V6Mo (R-3) / HSE06 / calculated band gap 0.00 eV
Co3CuAl4 (P4/mmm) / r²SCAN / density of states within about 0.4 eV of the Fermi level 0.380 states/eV per atom
CaY3Bi4 (P2/c, no. 13), (010) facet, 8.8 Å thin film / HSE06 / density of states within about 0.2 eV of the Fermi level 0.313 states/eV per atom
Cr7Se8 (C2/m), S substituting for Se (site 1 of 3), 1 in 16 / PET-OMat-S (machine-learned potential) / substitution energy -0.15 eV
TaNbInC (P-6m2, no. 187), W at the Ta position, substitution level 1/8 / BEEF-vdW / density of states within about 0.4 eV of the Fermi level 0.435 states/eV per atom
Hf2SnSe5Te (Cm, no. 8), freestanding sheet, 2-layer / HSE06+D3 (remark: doubtful) / electron affinity 5.49 eV
CoAuIn (P3m1, no. 156), (11-20) facet, 6.7 Å thin film / PBEsol+DMFT / calculated band gap 0.00 eV
U2Pt2In (P4/mbm), (100) surface, 7.7 Å film / PBEsol+SOC (remark: not the ground state) / work function 3.51 eV
Ga2PbBr6 (R3, no. 146), neutral Br monovacancy (site 2 of 2), calculated in a cell of 36 atoms / r2SCAN+rVV10 / calculated widest gap near the Fermi level 1.013 eV / calculated gap between filled and empty levels 0.944 eV
LaRu2Zn2C (P4/mmm, no. 123), Si at the C position, substitution level 1/4 / r²SCAN / substitution energy -0.33 eV
CoCuAl5 (R3m, no. 160), (11-20) facet, 7.0 Å thin film / r²SCAN / work function 4.19 eV
Sr2TeBr2 (P-3m1), (11-20) surface, 9.5 Å film / PBEsol / ionization potential 4.70 eV